Relaxed structures from a DFT study of Cu on Ga's site at the perfect screw dislocation in GaAs (F-43m)

They can include metastable forms and reference structures, such as a clean host or a free molecule. Learned potentials proposed many of the starting structures, and made any amorphous part.

The defect in the dipole's cell (As288CuGa287), relaxed in r2SCAN:
576
Lattice="21.2493 -19.6576 2.0034 20.655 19.6576 -2.0062 0 0 16.0337" pbc="T T T"
Ga 30.107 10.229 -0.98
As 27.777 9.463 -0.767
Ga 13.839 6.891 -0.673
As 13.843 9.344 -0.742
As 25.462 6.194 -0.592
Ga 16.156 10.179 -0.597
Ga 23.124 10.251 -0.578
As 16.154 12.634 -0.56
Ga 25.431 13.553 -0.6
As 18.508 6.123 -0.506
Ga 20.819 6.963 -0.494
As 20.809 9.418 -0.535
As 23.116 12.711 -0.512
Ga 18.463 13.475 -0.476
Ga 18.537 3.67 -0.359
As 18.441 15.929 -0.328
Ga 20.741 16.781 -0.299
As 27.81 -0.265 0.034
Ga 16.423 0.38 -0.041
Ga 23.26 0.439 0.004
Ga 40.735 0.402 0.023
As 20.666 19.231 -0.033
Ga 5.79 0.484 0.112
Ga 30.051 0.56 0.275
As 25.703 -3.608 0.421
Ga 14.12 -2.955 0.386
As 5.688 2.925 0.387
Ga 35.983 3.609 0.426
Ga 28.001 -2.72 0.532
As 33.677 2.735 0.59
Ga 8.002 3.7 0.623
As 11.851 -3.883 0.694
As 8.008 6.167 0.739
As 30.402 -6.934 0.846
Ga 11.81 -6.299 0.772
Ga 31.285 6.94 0.892
As 10.334 9.406 0.989
As 31.287 9.401 0.974
As 9.459 -6.972 1.115
Ga 10.328 6.944 1.068
Ga 32.711 -6.137 1.206
Ga 28.923 3.797 1.25
As 28.936 6.23 1.193
Ga 12.666 10.177 1.213
As 32.695 -3.654 1.302
As 12.724 2.786 1.335
Ga 26.616 10.27 1.281
As 15.015 6.091 1.377
Ga 24.302 6.98 1.432
As 17.323 9.378 1.425
As 24.298 9.441 1.411
As 26.615 12.734 1.357
Ga 14.981 13.451 1.429
Ga 7.041 -2.769 1.525
As 26.653 2.814 1.467
Ga 15.028 3.633 1.524
As 21.986 6.152 1.517
Ga 17.33 6.922 1.475
Ga 19.636 10.215 1.471
As 19.625 12.67 1.523
Ga 21.936 13.508 1.517
As 4.741 -3.643 1.581
Ga 35.03 -2.923 1.583
As 10.71 -0.569 1.662
As 19.704 2.849 1.682
Ga 22.009 3.695 1.657
As 21.901 15.962 1.677
As 34.892 -0.479 1.901
Ga 12.942 0.37 1.922
Cu 26.63 0.474 1.939
As 17.492 -0.454 2.03
As 24.43 -0.311 2.049
Ga 2.286 0.439 2.003
Ga 19.786 0.399 1.976
Ga 37.217 0.375 2.002
As 6.958 -0.332 2.096
As 20.01 -16.805 2.291
Ga 22.311 -15.95 2.308
As 22.213 -3.668 2.303
Ga 17.567 -2.905 2.281
As 22.285 -13.495 2.447
As 19.927 -6.979 2.449
As 15.265 -3.753 2.408
Ga 24.509 -2.758 2.361
As 37.17 2.815 2.382
Ga 4.534 3.734 2.409
Ga 17.627 -12.741 2.491
Ga 24.595 -12.656 2.522
As 17.621 -10.282 2.544
Ga 19.935 -9.437 2.496
Ga 15.277 -6.208 2.542
Ga 22.237 -6.124 2.457
As 15.311 -13.584 2.586
As 24.593 -10.196 2.554
As 26.91 -6.891 2.619
As 29.265 -3.62 2.633
Ga 10.61 -2.916 2.614
Ga 26.905 -9.35 2.689
As 9.174 3.016 2.725
Ga 32.454 3.616 2.726
Ga 12.963 -9.483 2.756
As 12.965 -7.032 2.773
Ga 29.242 -6.089 2.795
As 32.468 6.086 2.825
Ga 29.98 0.565 2.896
Ga 30.108 10.235 3.031
Ga 9.076 0.61 3.07
As 11.521 6.112 3.141
As 33.919 -7.029 3.203
Ga 8.288 -6.105 3.183
As 30.098 2.98 3.217
Ga 11.523 3.643 3.235
Ga 13.84 6.919 3.339
Ga 27.781 6.982 3.254
As 13.83 9.38 3.27
As 27.78 9.445 3.255
As 8.312 -3.633 3.36
Ga 31.561 -2.903 3.37
As 25.479 6.122 3.405
Ga 16.151 10.19 3.411
Ga 23.122 10.241 3.43
As 16.144 12.647 3.448
Ga 25.427 13.543 3.401
Ga 25.491 3.631 3.505
As 18.5 6.111 3.503
Ga 20.813 6.953 3.512
As 20.806 9.409 3.472
As 23.114 12.699 3.493
Ga 18.455 13.483 3.534
As 36.222 -3.752 3.567
Ga 3.545 -2.836 3.645
As 16.213 2.81 3.589
Ga 38.522 -2.905 3.693
As 23.168 2.866 3.679
Ga 18.525 3.654 3.65
As 18.427 15.938 3.684
Ga 20.729 16.788 3.714
As 27.854 -0.414 3.808
As 38.457 -0.453 3.943
As 3.388 -0.396 3.989
As 20.919 -0.432 4.018
Ga 16.258 0.371 3.974
Ga 23.191 0.405 3.968
Ga 40.75 0.402 3.998
As 20.64 19.238 3.991
As 13.93 -0.483 4.074
Ga 5.654 0.44 4.076
Ga 33.89 0.363 4.052
As 23.482 -16.77 4.288
Ga 18.826 -15.998 4.326
As 18.728 -3.731 4.301
Ga 21.027 -2.878 4.272
As 31.653 -0.561 4.321
Ga 18.756 -6.183 4.446
As 25.71 -3.623 4.406
Ga 14.074 -2.928 4.394
As 5.709 2.909 4.397
Ga 35.976 3.63 4.448
As 18.801 -13.541 4.473
As 25.761 -13.47 4.532
Ga 21.113 -12.694 4.459
As 21.105 -10.237 4.502
Ga 23.419 -9.393 4.541
As 16.448 -7.026 4.532
As 23.412 -6.934 4.484
Ga 28.032 -2.772 4.511
Ga 14.138 -12.771 4.635
Ga 16.452 -9.48 4.565
Ga 25.726 -6.083 4.579
As 33.67 2.78 4.63
Ga 28.074 -12.648 4.705
As 14.14 -10.318 4.71
As 28.075 -10.195 4.713
As 11.741 -3.667 4.681
Ga 7.996 3.836 4.684
Ga 11.756 -6.153 4.773
As 7.986 6.259 4.763
Ga 30.401 -9.418 4.943
As 30.412 -6.964 4.863
Ga 31.278 6.927 4.895
As 10.337 9.417 5.002
As 31.285 9.39 4.977
As 9.447 -6.956 5.131
Ga 10.332 6.959 5.076
Ga 32.764 -6.295 5.205
As 28.959 6.143 5.22
As 32.808 -3.881 5.282
Ga 28.95 3.672 5.323
Ga 12.665 10.184 5.257
Ga 26.605 10.274 5.284
As 12.717 2.737 5.375
As 15.009 6.074 5.382
Ga 24.305 6.949 5.428
As 17.321 9.375 5.428
As 24.298 9.418 5.407
As 26.599 12.729 5.366
Ga 7.06 -2.813 5.499
As 26.642 2.877 5.549
Ga 15.026 3.609 5.541
As 21.984 6.147 5.522
Ga 17.325 6.915 5.483
Ga 19.636 10.214 5.476
As 19.629 12.671 5.526
Ga 14.981 13.447 5.453
Ga 21.942 13.512 5.52
As 4.747 -3.66 5.581
Ga 35.075 -2.955 5.59
Ga 9.04 0.557 5.676
As 19.704 2.847 5.688
Ga 22.009 3.693 5.664
As 21.914 15.97 5.677
Ga 26.733 0.426 5.812
As 35.14 -0.506 5.928
As 17.482 -0.463 5.984
As 6.832 -0.391 6.026
As 24.415 -0.386 5.994
Ga 2.278 0.439 6.048
Ga 19.76 0.398 5.966
Ga 37.38 0.377 6.013
Ga 12.847 0.329 6.139
As 20.008 -16.808 6.294
Ga 22.309 -15.958 6.311
As 22.205 -3.683 6.313
Ga 17.555 -2.911 6.277
As 15.256 -3.763 6.39
Ga 24.512 -2.826 6.351
As 37.192 2.811 6.381
Ga 4.53 3.732 6.391
As 22.286 -13.503 6.453
Ga 17.627 -12.735 6.502
Ga 24.596 -12.659 6.531
Ga 19.934 -9.437 6.507
As 19.924 -6.982 6.461
Ga 15.272 -6.217 6.537
Ga 22.236 -6.136 6.466
As 15.312 -13.57 6.607
As 17.621 -10.278 6.557
As 24.588 -10.205 6.561
As 26.9 -6.924 6.619
As 29.239 -3.67 6.627
Ga 12.957 -9.488 6.73
Ga 26.905 -9.381 6.69
As 12.955 -7.033 6.72
As 9.168 2.872 6.658
Ga 29.224 -6.121 6.802
Ga 10.608 -3.017 6.827
Ga 32.428 3.635 6.772
As 32.457 6.1 6.841
As 31.653 -0.598 6.912
Ga 30.105 10.226 7.037
As 10.693 -0.591 7.087
As 11.504 6.107 7.146
Ga 8.266 -6.115 7.204
Ga 31.574 -3.022 7.175
Ga 11.477 3.643 7.211
Ga 27.774 7.006 7.231
As 27.776 9.455 7.249
As 33.914 -7.022 7.274
As 30.118 2.86 7.315
Ga 13.837 6.891 7.345
As 13.841 9.344 7.276
As 8.27 -3.656 7.4
As 25.47 6.158 7.429
Ga 16.155 10.178 7.421
Ga 23.129 10.242 7.431
Ga 25.431 13.551 7.415
As 18.509 6.123 7.51
Ga 20.822 6.959 7.522
As 20.811 9.415 7.479
As 16.153 12.634 7.457
As 23.118 12.704 7.498
Ga 18.462 13.475 7.541
As 36.218 -3.759 7.605
Ga 3.562 -2.828 7.646
As 16.239 2.816 7.606
Ga 25.483 3.698 7.567
Ga 38.516 -2.908 7.717
As 23.173 2.88 7.689
Ga 18.538 3.67 7.659
As 18.441 15.929 7.689
Ga 20.741 16.782 7.717
Ga 33.805 0.326 7.854
As 38.455 -0.46 8.013
As 3.488 -0.383 8.002
As 20.927 -0.421 8.004
As 27.777 -0.397 7.959
Ga 16.421 0.38 7.983
Ga 23.225 0.43 7.956
Ga 40.735 0.402 8.038
As 20.667 19.232 7.982
As 14.181 -0.505 8.065
Ga 5.79 0.484 8.129
As 23.474 -16.767 8.3
Ga 18.835 -15.989 8.334
As 18.719 -3.721 8.306
Ga 21.022 -2.87 8.276
Ga 29.987 0.546 8.307
As 25.697 -3.655 8.419
Ga 14.119 -2.956 8.404
As 5.688 2.925 8.404
Ga 35.979 3.607 8.441
As 18.807 -13.537 8.48
As 25.763 -13.469 8.544
Ga 21.117 -12.694 8.465
As 21.106 -10.24 8.51
As 16.437 -7.016 8.541
As 23.409 -6.945 8.493
Ga 18.749 -6.176 8.453
Ga 28.011 -2.807 8.507
Ga 14.127 -12.751 8.649
Ga 16.444 -9.473 8.575
Ga 23.419 -9.398 8.55
Ga 25.724 -6.106 8.584
As 33.672 2.733 8.609
Ga 8.002 3.701 8.641
Ga 28.07 -12.626 8.749
As 14.122 -10.287 8.718
As 28.075 -10.177 8.74
As 11.85 -3.884 8.712
Ga 11.809 -6.3 8.789
As 8.007 6.169 8.758
As 30.406 -6.948 8.874
Ga 31.287 6.951 8.912
Ga 30.409 -9.41 8.96
As 10.332 9.411 9.015
As 31.291 9.41 8.992
As 9.458 -6.975 9.132
Ga 10.326 6.947 9.09
Ga 32.715 -6.149 9.224
As 28.941 6.248 9.218
Ga 12.666 10.176 9.234
As 32.705 -3.666 9.318
Ga 28.952 3.825 9.291
Ga 26.617 10.273 9.296
As 12.724 2.786 9.352
As 15.016 6.092 9.394
Ga 24.304 6.985 9.442
As 17.324 9.378 9.441
As 24.299 9.443 9.421
As 26.617 12.736 9.372
Ga 14.981 13.45 9.448
Ga 7.041 -2.77 9.542
Ga 15.029 3.634 9.542
As 21.99 6.151 9.533
Ga 17.331 6.922 9.491
Ga 19.638 10.215 9.486
As 19.626 12.67 9.538
Ga 21.937 13.507 9.529
As 4.741 -3.645 9.597
Ga 35.037 -2.926 9.601
As 26.663 2.901 9.571
As 10.71 -0.568 9.681
As 19.709 2.849 9.7
Ga 22.013 3.695 9.68
As 21.902 15.962 9.691
As 34.9 -0.481 9.913
Ga 12.942 0.37 9.942
Ga 26.607 0.438 9.921
As 24.34 -0.394 10.02
Ga 2.287 0.44 10.018
Ga 19.798 0.402 10.002
Ga 37.224 0.375 10.016
As 17.503 -0.452 10.051
As 6.957 -0.333 10.112
As 20.008 -16.806 10.305
Ga 22.31 -15.95 10.324
As 22.196 -3.688 10.316
Ga 17.57 -2.904 10.3
As 15.269 -3.752 10.426
Ga 24.499 -2.833 10.358
As 37.173 2.816 10.396
Ga 4.534 3.736 10.426
As 22.284 -13.496 10.463
Ga 17.624 -12.743 10.507
Ga 24.595 -12.656 10.539
Ga 19.932 -9.442 10.512
As 19.921 -6.986 10.464
Ga 22.231 -6.14 10.471
As 15.309 -13.585 10.603
As 17.618 -10.285 10.56
As 24.592 -10.198 10.571
As 26.909 -6.897 10.636
Ga 15.279 -6.205 10.559
As 29.267 -3.618 10.645
Ga 10.611 -2.915 10.631
Ga 26.905 -9.352 10.705
As 9.174 3.016 10.742
Ga 32.478 3.636 10.746
Ga 12.965 -9.478 10.773
As 12.968 -7.028 10.79
Ga 29.239 -6.087 10.815
As 32.478 6.101 10.843
Ga 30.026 0.603 10.913
Ga 30.112 10.247 11.048
Ga 9.074 0.61 11.086
As 33.919 -7.031 11.224
Ga 8.289 -6.103 11.2
As 11.522 6.112 11.159
As 30.131 3.009 11.25
Ga 11.523 3.644 11.252
Ga 27.783 7.006 11.277
As 13.832 9.381 11.289
As 27.784 9.462 11.275
As 8.314 -3.632 11.377
Ga 31.569 -2.909 11.378
As 25.467 6.186 11.442
Ga 13.841 6.92 11.357
Ga 16.153 10.19 11.429
Ga 23.121 10.248 11.442
Ga 25.428 13.545 11.416
As 18.501 6.112 11.518
Ga 20.813 6.955 11.528
As 20.807 9.411 11.487
As 16.145 12.646 11.465
As 23.115 12.704 11.507
As 36.223 -3.754 11.587
As 16.215 2.81 11.605
Ga 25.487 3.732 11.557
Ga 18.457 13.483 11.55
Ga 38.524 -2.905 11.711
Ga 3.546 -2.836 11.66
As 23.184 2.889 11.703
Ga 18.526 3.656 11.667
As 18.428 15.938 11.701
Ga 20.73 16.788 11.73
As 27.915 -0.321 11.915
As 38.464 -0.453 11.957
As 3.388 -0.395 12.006
As 20.967 -0.419 12.031
Ga 16.266 0.372 11.993
Ga 23.249 0.442 12.016
Ga 40.755 0.403 12.014
As 20.64 19.238 12.009
As 13.936 -0.482 12.092
Ga 5.654 0.44 12.092
Ga 33.912 0.371 12.061
As 23.482 -16.768 12.304
Ga 18.829 -15.997 12.342
As 18.74 -3.723 12.319
Ga 21.041 -2.868 12.295
As 31.679 -0.563 12.313
As 25.692 -3.624 12.427
Ga 14.078 -2.926 12.411
As 5.709 2.91 12.414
As 18.802 -13.54 12.49
Ga 21.114 -12.693 12.476
As 21.106 -10.236 12.519
As 16.453 -7.019 12.548
As 23.411 -6.933 12.501
Ga 18.762 -6.176 12.464
Ga 27.995 -2.753 12.483
Ga 35.991 3.636 12.464
As 25.761 -13.467 12.55
Ga 16.457 -9.474 12.582
Ga 23.42 -9.391 12.558
Ga 25.725 -6.083 12.594
As 33.689 2.787 12.645
Ga 14.146 -12.762 12.653
Ga 28.074 -12.644 12.724
As 14.146 -10.31 12.726
As 28.073 -10.189 12.734
As 11.744 -3.662 12.698
Ga 7.996 3.837 12.701
Ga 11.759 -6.148 12.79
As 7.987 6.261 12.78
As 30.403 -6.942 12.891
Ga 31.285 6.938 12.912
Ga 30.396 -9.404 12.968
As 10.338 9.421 13.017
As 31.289 9.399 12.994
As 9.451 -6.947 13.149
Ga 10.332 6.961 13.092
Ga 32.763 -6.291 13.224
As 28.965 6.159 13.238
As 32.802 -3.878 13.302
Ga 12.666 10.188 13.274
Ga 26.604 10.285 13.303
As 12.718 2.736 13.39
Ga 28.959 3.69 13.351
As 15.011 6.074 13.398
As 17.323 9.375 13.445
As 24.291 9.449 13.432
As 26.6 12.738 13.384
Ga 7.061 -2.811 13.515
As 21.982 6.156 13.54
Ga 17.327 6.916 13.499
Ga 24.291 6.994 13.451
Ga 19.638 10.215 13.492
As 19.63 12.672 13.542
Ga 14.982 13.449 13.47
Ga 21.943 13.513 13.537
As 4.747 -3.658 13.597
Ga 35.075 -2.952 13.608
As 26.638 2.93 13.575
Ga 15.026 3.609 13.557
Ga 9.039 0.557 13.692
As 19.705 2.85 13.703
Ga 22.007 3.702 13.684
As 21.914 15.97 13.694
As 35.154 -0.502 13.94
Ga 26.76 0.499 13.929
As 17.502 -0.459 13.998
As 6.832 -0.39 14.042
As 24.448 -0.358 14.047
Ga 19.788 0.402 13.982
Ga 37.393 0.38 14.027
Ga 2.279 0.439 14.065
Ga 12.847 0.329 14.153
As 20.011 -16.807 14.31
Ga 22.312 -15.956 14.327
As 22.217 -3.669 14.336
Ga 17.564 -2.906 14.295
As 15.263 -3.759 14.406
Ga 24.521 -2.8 14.383
As 37.2 2.814 14.399
Ga 4.531 3.733 14.408
As 22.288 -13.499 14.47
Ga 17.633 -12.73 14.519
Ga 24.598 -12.654 14.549
Ga 19.939 -9.43 14.524
As 19.931 -6.974 14.479
Ga 22.242 -6.124 14.484
As 15.32 -13.565 14.623
As 17.626 -10.273 14.574
As 24.59 -10.197 14.579
As 26.896 -6.904 14.642
Ga 15.278 -6.212 14.554
As 29.204 -3.594 14.644
Ga 12.962 -9.481 14.746
Ga 26.906 -9.368 14.711
As 12.96 -7.027 14.737
As 9.169 2.872 14.674
Ga 29.208 -6.071 14.823
Ga 10.609 -3.016 14.843
Ga 32.449 3.648 14.78
As 31.683 -0.589 14.902
As 32.467 6.109 14.854
As 10.693 -0.59 15.102
Ga 8.268 -6.11 15.221
Ga 31.562 -3.007 15.188
Ga 11.478 3.642 15.226
As 11.506 6.106 15.16
Ga 27.775 7.015 15.248
As 33.913 -7.017 15.292
As 30.15 2.875 15.326
As 8.271 -3.652 15.417
As 36.216 -3.757 15.622
As 16.237 2.817 15.621
Ga 25.472 3.743 15.587
Ga 38.515 -2.907 15.734
Ga 3.562 -2.828 15.662
As 23.17 2.887 15.702
Ga 33.823 0.333 15.863
As 38.454 -0.459 16.032
As 3.488 -0.383 16.019
As 20.947 -0.412 16.027
As 14.182 -0.504 16.077
As 23.475 -16.766 16.317
As 18.727 -3.715 16.324
Ga 21.031 -2.858 16.302
Ga 18.842 -15.986 16.352
As 18.812 -13.533 16.497
Ga 21.121 -12.689 16.482
As 21.112 -10.232 16.527
As 23.417 -6.927 16.513
Ga 18.754 -6.17 16.472
As 25.764 -13.467 16.561
Ga 16.449 -9.468 16.592
Ga 23.424 -9.386 16.569
As 16.442 -7.011 16.558
Ga 25.728 -6.073 16.61
Ga 14.136 -12.743 16.665
As 14.127 -10.281 16.735
Ga 28.07 -12.624 16.766
As 28.075 -10.172 16.757
Ga 30.408 -9.401 16.971
